Na$_2$AuH$_5$ [I4mm, #107] by PBEsol+D3 => atomic volume 12 Å^3/atom